DFT results

r2SCAN ΔSCF on r2SCAN+rVV10 geometries run on clean m-HfO₂(001), Cl atom (bonded to O of the surface) of reacted Cl2 (split into Cl (on Hf) and Cl (on O)), coverage 0.95 per nm² (remark: its lab check passed, but had no case like this; the surface is metastable, as it has a lower form; other products may be lower; less sure, as electrons probably drifted into a level that the hole pulls down) finished: Cl 2p3/2 binding energy (referenced to the vacuum level of the adsorbate-free surface, calibrated to one measured line) = 206.50 eV
PBEsol ΔSCF on r2SCAN+rVV10 geometries run on clean InP(110), Cl atom (bonded to In of the surface) of reacted SiH2Cl2 (split into ClH2Si (on P) and Cl (on In)), coverage 0.68 per nm² (remark: its lab check passed, but had no case like this; other products may be lower) finished: Cl 2p3/2 binding energy (referenced to the vacuum level of the adsorbate-free surface, calibrated to one measured line) = 202.62 eV
PBEsol ΔSCF on r2SCAN+rVV10 geometries run on AlN(10-10) with one NH₂ on each surface Al atom and one H on each surface N atom, Cl atom (bonded to Al; accepting 2 H bonds from N) of intact adsorbed AlMe2Cl, coverage 1.08 per nm² (remark: its lab check passed, but had no case like this) finished: Cl 2p3/2 binding energy (referenced to the vacuum level of the adsorbate-free surface, calibrated to one measured line) = 202.97 eV
PBEsol ΔSCF on r2SCAN+rVV10 geometries run on clean TiN(100), Cl atom (bonded to Ti of the surface) of the adsorbed product of the step AlCl3 → AlCl2* + Cl*, coverage 0.86 per nm² (remark: its lab check passed, but had no case like this; the product may have lower forms) finished: Cl 2p3/2 binding energy (referenced to the Fermi level, calibrated to one measured line) = 197.94 eV
RPBE ΔSCF on r2SCAN+rVV10 geometries run on Co(0001) (clean surface), Cl atom (bonded to 3 Co of the surface; one of 2 alike) of the adsorbed product of the step TiCl3* → TiCl2* + Cl* (earlier: TiCl4 dissociates at its bond to Cl), coverage 1.19 per nm² (remark: its lab check passed, but had no case like this; the product may have lower forms) finished: Cl 2p3/2 binding energy (referenced to the Fermi level, calibrated to one measured line) = 198.65 eV